Computed values

Task: estimate the r2SCAN meta-GGA result for Li4CeSi2 (No. 166) (temperature: 300, doping: 20).
Answer: inertial (conductivity) effective mass at 300 K with 10²⁰ electrons/cm³ 18.39 m₀, Fermi surface complexity factor at 300 K for an electron concentration of 10²⁰ cm⁻³ 0.5, maximum n-type power factor along the best axis at 300 K (τ = 10 fs) 7.6 μW/(cm K²), transport effective mass of holes for p = 10²⁰ cm⁻³ at 300 K 1.38 m₀, Fermi surface complexity factor at 300 K for a hole concentration of 10²⁰ cm⁻³ 3.3 and peak thermoelectric power factor (PF) for holes along the most favourable axis at 300 K with a constant relaxation time of 10 fs 24.5 μW/(cm K²)

Q: What does r2SCAN meta-GGA give for Na2PdH6 (Fm-3m) (temperature: 300, doping: 20)?
A: The inertial (conductivity) effective mass at 300 K with 10²⁰ electrons/cm³ is 0.45 m₀, the Fermi surface complexity factor at 300 K for an electron concentration of 10²⁰ cm⁻³ is 2.9, the maximum n-type power factor along the best axis at 300 K (τ = 10 fs) is 8.3 μW/(cm K²), the transport effective mass of holes for p = 10²⁰ cm⁻³ at 300 K is 1.35 m₀, the Fermi surface complexity factor at 300 K for a hole concentration of 10²⁰ cm⁻³ is 15.0 and the peak thermoelectric power factor (PF) for holes along the most favourable axis at 300 K with a constant relaxation time of 10 fs is 60.2 μW/(cm K²).

Q: What does r2SCAN with spin-orbit coupling give for LiPbTb3Te3 (Pm-3m) (temperature: 300, doping: 20)?
A: The inertial (conductivity) effective mass at 300 K with 10²⁰ electrons/cm³ is 0.29 m₀ and the transport effective mass of holes for p = 10²⁰ cm⁻³ at 300 K is 0.36 m₀.

Q: What does r2SCAN meta-GGA give for HoAgPF (No. 129) (temperature: 300, doping: 20)?
A: The inertial (conductivity) effective mass at 300 K with 10²⁰ electrons/cm³ is 0.26 m₀, the Fermi surface complexity factor at 300 K for an electron concentration of 10²⁰ cm⁻³ is 1.2, the maximum n-type power factor along the best axis at 300 K (τ = 10 fs) is 3.3 μW/(cm K²), the transport effective mass of holes for p = 10²⁰ cm⁻³ at 300 K is 0.42 m₀, the Fermi surface complexity factor at 300 K for a hole concentration of 10²⁰ cm⁻³ is 3.9 and the peak thermoelectric power factor (PF) for holes along the most favourable axis at 300 K with a constant relaxation time of 10 fs is 16.5 μW/(cm K²).

Q: What does r2SCAN meta-GGA give for Li3YBi2 (No. 164) (temperature: 300, doping: 20)?
A: The inertial (conductivity) effective mass at 300 K with 10²⁰ electrons/cm³ is 0.43 m₀, the Fermi surface complexity factor at 300 K for an electron concentration of 10²⁰ cm⁻³ is 4.5, the transport effective mass of holes for p = 10²⁰ cm⁻³ at 300 K is 0.25 m₀, the Fermi surface complexity factor at 300 K for a hole concentration of 10²⁰ cm⁻³ is 1.5 and the dual-sign Seebeck coefficient at 300 K is 0 μV/K.

Task: estimate the r2SCAN meta-GGA result for Ag2YBiS4 (No. 166) (temperature: 300, doping: 20).
Answer: inertial (conductivity) effective mass at 300 K with 10²⁰ electrons/cm³ 0.42 m₀, Fermi surface complexity factor at 300 K for an electron concentration of 10²⁰ cm⁻³ 0.7, maximum n-type power factor along the best axis at 300 K (τ = 10 fs) 4.3 μW/(cm K²), transport effective mass of holes for p = 10²⁰ cm⁻³ at 300 K 0.69 m₀, Fermi surface complexity factor at 300 K for a hole concentration of 10²⁰ cm⁻³ 17.2 and peak thermoelectric power factor (PF) for holes along the most favourable axis at 300 K with a constant relaxation time of 10 fs 67.1 μW/(cm K²)

Task: estimate the r2SCAN meta-GGA result for HoCuPH (P4/nmm) (remark: 4f levels left out).
Answer: inertial (conductivity) effective mass at 300 K with 10²⁰ electrons/cm³ 0.36 m₀, transport effective mass of holes for p = 10²⁰ cm⁻³ at 300 K 0.64 m₀, dual-sign Seebeck coefficient at 300 K -17 μV/K, Fermi surface complexity factor at 300 K for an electron concentration of 10²⁰ cm⁻³ 2.7 and Fermi surface complexity factor at 300 K for a hole concentration of 10²⁰ cm⁻³ 3.0

Q: What does r2SCAN meta-GGA give for strontium hydride (SrH2) (No. 129) (temperature: 300, doping: 20)?
A: The inertial (conductivity) effective mass at 300 K with 10²⁰ electrons/cm³ is 0.52 m₀, the Fermi surface complexity factor at 300 K for an electron concentration of 10²⁰ cm⁻³ is 3.8, the maximum n-type power factor along the best axis at 300 K (τ = 10 fs) is 12.2 μW/(cm K²), the transport effective mass of holes for p = 10²⁰ cm⁻³ at 300 K is 1.39 m₀, the Fermi surface complexity factor at 300 K for a hole concentration of 10²⁰ cm⁻³ is 1.1 and the peak thermoelectric power factor (PF) for holes along the most favourable axis at 300 K with a constant relaxation time of 10 fs is 10.8 μW/(cm K²).

Q: What does DFT (PBEsol) give for Li2TbAl (Fm-3m) (temperature: 300, doping: 20) (remark: 4f levels left out)?
A: The inertial (conductivity) effective mass at 300 K with 10²⁰ electrons/cm³ is 0.27 m₀, the Fermi surface complexity factor at 300 K for an electron concentration of 10²⁰ cm⁻³ is 9.0, the transport effective mass of holes for p = 10²⁰ cm⁻³ at 300 K is 0.38 m₀ and the Fermi surface complexity factor at 300 K for a hole concentration of 10²⁰ cm⁻³ is 4.5.

Task: estimate the r2SCAN meta-GGA result for PbSnI4 (No. 11) (temperature: 300, doping: 20).
Answer: inertial (conductivity) effective mass at 300 K with 10²⁰ electrons/cm³ 0.29 m₀, Fermi surface complexity factor at 300 K for an electron concentration of 10²⁰ cm⁻³ 18.2, power factor S²σ at optimal electron doping at 300 K for a relaxation time of 10 fs 39.5 μW/(cm K²), maximum n-type power factor along the best axis at 300 K (τ = 10 fs) 117.4 μW/(cm K²), n-type power factor anisotropy at 300 K (best-axis peak over worst-axis value at the same doping) 1000 and transport effective mass of holes for p = 10²⁰ cm⁻³ at 300 K 0.49 m₀

Task: estimate the r2SCAN meta-GGA result for TbTaRu2 (No. 225) (temperature: 300, doping: 20) (remark: 4f levels left out).
Answer: inertial (conductivity) effective mass at 300 K with 10²⁰ electrons/cm³ 0.13 m₀, Fermi surface complexity factor at 300 K for an electron concentration of 10²⁰ cm⁻³ 24.6, transport effective mass of holes for p = 10²⁰ cm⁻³ at 300 K 0.18 m₀ and Fermi surface complexity factor at 300 K for a hole concentration of 10²⁰ cm⁻³ 21.4